Calculated properties

compound  case  method  remark  Ru 3d5/2 CLS relative to the substrate component [eV]
clean (110)-oriented RuAl surface  surface Ru atom (bonded to H, 6 Al and 4 Ru, and to C of the adsorbate; 0.1 Å above the adsorbate-free surface's top heavy atom; one of 2 alike) beside reacted GaEt3 (split into C2H5Ga (on Al and Ru) and 2 × C2H5 (on Ru)), adsorbate coverage of 1.00 per nm²  RPBE ΔSCF on r²SCAN+rVV10 geometries  its lab check passed, but had no case like this; other products may be lower  0.07